| Formula | Space group | Theory | Remark | Result |
|---|---|---|---|---|
| B₅N₄P | I-4, No. 82 | r²SCAN | - | C13 147.1 GPa; C33 643.9 GPa; C44 345.8 GPa; νH 0.133; Vickers hardness predicted by an empirical model 45.61 GPa; polycrystalline longitudinal sound velocity 14.60 km/s |
| Ag₂N₂C₂SO | Pm, No. 6 | rVV10 | doubtful: the cell and its end members may not have kept one structure | energy relative to the composition-weighted average of AgNCO and AgNCS in their P21/m forms 29.57 meV/atom |
| CdSnGeZnO4 | Pm | r²SCAN | - | mean atomic volume 14.5 Å3/atom |
| In3ScAl2Sb6 | Pmm2 | r²SCAN | - | calculated Eg 0.76 eV |